DFT results

Task: estimate the transition-state theory on r²SCAN+rVV10 with PBEsol's prefactor result for a single Rh adatom at a B step (with a triangular microfacet), with Ti in every second site of its edge, of Rh(111) (remark: this method missed its lab check on barriers; the adatom is metastable, as it's lower once it enters or rearranges the surface; the slab's magnetism may be an artefact; the added element's arrangement is assumed).
Answer: rate per path of hopping on the terrace (25 °C) 2e+09 s⁻¹, rate per path of hopping on the terrace (100 °C) 8.3e+09 s⁻¹, rate per path of hopping on the terrace (250 °C) 4.1e+10 s⁻¹ and rate per path of hopping on the terrace (400 °C) 1e+11 s⁻¹